Within HISS, AlPtNi12Cu2 [I4/mmm] (remark: doubtful: it includes the strain energy of another functional's geometry) is found to have a mixing energy relative to PtNi₆Cu and AlNi₆Cu in the P4/mmm structure of -28.47 meV per atom.